DFT results

1. MoCoP (space group P$\bar{6}$2m): DFT (r2SCAN) Mo 4d PDOS at E$_{F}$ (states/eV/Mo atom) 0.73, Co 3d PDOS at E$_{F}$ (states/eV/Co atom) 0.70, P 3p PDOS at E$_{F}$ (states/eV/P atom) 0.044
2. LaRh$_{2}$Si (space group Cmcm): DFT (r2SCAN) calculated bandgap 0.00 eV
3. Ta$_{2}$Mo$_{2}$O$_{11}$ (space group R$\bar{3}$m): r2SCAN+rVV10 average Ta Bader charge 3.11 e, average Mo Bader charge 2.78 e, average O Bader charge -1.07 e
4. diaboleite (Pb2Cu(OH)4Cl2): r2SCAN+rVV10 energy offset ΔE to the next same-spin valence band 0.33 eV
5. C$_{14}$H$_{14}$Cl$_{2}$N$_{2}$O$_{4}$Pt (space group C2/c): r2SCAN+rVV10 cohesion energy calculated with SO coupling 4.89 eV/atom
6. MgPd$_{7}$Pt$_{4}$ (space group P$\bar{1}$): DFT (r2SCAN) formation energy per atom -0.21 eV/atom
7. LaZnAsN (space group R3m): DFT (r2SCAN) fraction of daylight transmitted by a 10-nm-thick film 78 %, hyperbolic bandwidth 0.12 eV, mean imaginary dielectric constant ε₂ due to interband transitions at wavelengths of 800 to 2500 nm 13
8. Cs$_{2}$HfBi$_{2}$ (space group Ibam): r2SCAN+rVV10 convex hull distance ΔE$_{hull}$ 0.0 meV/atom, energy of cohesion 3.13 eV/atom, crystal density 6.00 g/cm³, ΔH$_{f}$ (incl. SOC) -0.459 eV/atom
9. MnRu$_{4}$Ga$_{3}$ (space group I4/mmm): DFT (r2SCAN) number of 4p electrons per gallium atom in filled states 2.1, DOS-weighted average of E − E$_{F}$ over occupied Ga 4p states -3.83 eV
10. ordered Hg$_{0.5}$Zn$_{0.5}$S (space group Pmn2$_{1}$): DFT (r2SCAN) formation energy per atom -0.57 eV/atom
11. Sr$_{2}$PtIn$_{2}$ (space group C2/m): DFT (r2SCAN) formation energy per atom -0.72 eV/atom
12. Fe$_{2}$Zn (space group Cmcm): DFT (r2SCAN) plasma energy ħω_p 5.97 eV, √⟨v_F²⟩ 6.37 ×10⁵ m/s, product of electrical resistivity ρ and carrier mean free path λ 10.3 ×10⁻¹⁶ Ω m², lowest free-carrier plasma energy 5.64 eV, maximum Drude plasma frequency 6.33 eV, product of resistivity and electron mean free path along the most favourable axis 8.12 ×10⁻¹⁶ Ω m²
13. LaTiIr$_{2}$Zn (space group I$\bar{4}$m2): DFT (r2SCAN) number of 5d electrons per lanthanum atom in filled states 2.2, DOS-weighted average of E − E$_{F}$ over occupied La 5d states -2.96 eV, number of 4f electrons per lanthanum atom in filled states 0.2, DOS-weighted average of E − E$_{F}$ over occupied La 4f states -2.24 eV, number of 3d electrons per titanium atom in filled states 2.8, DOS-weighted average of E − E$_{F}$ over occupied Ti 3d states -2.21 eV
14. Co$_{3}$Al (space group Fm$\bar{3}$m): DFT (r2SCAN) Co 3d PDOS at E$_{F}$ (states/eV/Co atom) 0.77, Al 3p PDOS at E$_{F}$ (states/eV/Al atom) 0.22
15. Hf3CPN (space group P-3m1): DFT (r2SCAN) number of 5d electrons per hafnium atom in filled states 2.7, DOS-weighted average of E − E$_{F}$ over occupied Hf 5d states -3.89 eV, number of 2p electrons per carbon atom in filled states 3.3, DOS-weighted average of E − E$_{F}$ over occupied C 2p states -3.42 eV, number of 3p electrons per phosphorus atom in filled states 3.8, DOS-weighted average of E − E$_{F}$ over occupied P 3p states -3.74 eV
16. Sn$_{5}$O$_{6}$ (space group P2$_{1}$/c): hybrid DFT (HSE06) calculated bandgap 2.13 eV
17. Mn$_{4}$(PO$_{4}$)$_{3}$ (space group Cc): r2SCAN+U elastic tensor component C$_{46}$ 2.7 GPa
18. Ca$_{5}$Pb$_{3}$ (space group P6$_{3}$mc): DFT (r2SCAN) atomic volume 33.3 Å3/atom
19. LiNiH$_{3}$ (space group Pm$\bar{3}$m): DFT (r2SCAN) mean imaginary dielectric constant ε₂ due to interband transitions at wavelengths of 800 to 2500 nm 7.4
20. Na$_{2}$AgCaF$_{6}$ (space group P1): hybrid DFT (HSE06) magnitude of the largest Ag magnetic moment within atomic spheres 0.64 Bohr magnetons
21. K$_{2}$CaThO$_{4}$ (space group P2/m): r2SCAN+SOC energy separation of the spin-split valence bands 0.00 meV, spin-splitting coefficient α$_{VB}$ 0.00 eV Å, conduction-band spin splitting Δ$_{c}$ 0.00 meV, conduction-band spin-splitting coefficient α 0.00 eV Å
22. HfTiI6 (space group C2/m): r2SCAN+U+rVV10 CBM effective mass 1.30 m₀
23. KSmPdO$_{3}$ (space group C2/m): DFT (r2SCAN) electron m* (∥ b) 0.18 m₀, electron effective mass along a direction 10° from [100] 28 m₀
24. Ba$_{2}$GaSb$_{2}$ (space group Ibam): hybrid DFT (HSE06) calculated bandgap 0.00 eV
25. Sc$_{4}$Rh$_{5}$Ga (space group P4/mmm): DFT (r2SCAN) interband imaginary permittivity ε″ at 0.5 eV 119, interband imaginary permittivity ε″ at 0.75 eV 72, interband imaginary permittivity ε″ at 1 eV 43, interband imaginary permittivity ε″ at 1.25 eV 25, interband imaginary permittivity ε″ at 1.5 eV 18, interband imaginary permittivity ε″ at 2 eV 13
26. RhIrCu (space group P6$_{3}$mc): DFT (r2SCAN) absorption cross section per unit volume of a small sphere in water from 400 to 700 nm 10 μm²/μm³, absorption cross section per unit volume of a small sphere in water from 700 to 1350 nm 1.9 μm²/μm³
27. Ba$_{9}$As$_{4}$S$_{15}$ (space group R3m): hybrid DFT (HSE06) calculated bandgap 2.75 eV
28. Ba$_{2}$Ga (space group I4/mmm): r2SCAN+rVV10 interband imaginary permittivity ε″ at 0.5 eV 31, interband imaginary permittivity ε″ at 0.75 eV 25, interband imaginary permittivity ε″ at 1 eV 22, interband imaginary permittivity ε″ at 1.25 eV 19, interband imaginary permittivity ε″ at 1.5 eV 14, interband imaginary permittivity ε″ at 2 eV 11
29. RbPH$_{2}$ (space group C2/c): DFT (r2SCAN) energy separation ΔE to the next valence band 0.17 eV
30. SbBrO$_{2}$F$_{6}$ (space group P2/c): r2SCAN+rVV10 Br–O nearest-neighbor distance 1.59 Å, Sb–F nearest-neighbor distance 1.87 Å
31. MgGa5Al (space group P4/mmm): DFT (r2SCAN) hyperbolic bandwidth 0.00 eV, mean imaginary dielectric constant ε₂ due to interband transitions at wavelengths of 800 to 2500 nm 67
32. BaICl (space group Pnma): r2SCAN+rVV10 average Ba Bader charge 1.57 e, average I Bader charge -0.74 e, average Cl Bader charge -0.82 e